Simulation summary

* zinc-blende GaAs in F-43m, W on Ga's site, charge -1, atom: As with 1 W at 2.43 Å and 3 Ga at 2.46 Å, 2.4 Å from the defect: r2SCAN meta-GGA ground-state Bader charge of As -0.67 e, defect-induced change in the Bader charge on arsenic 0.00 e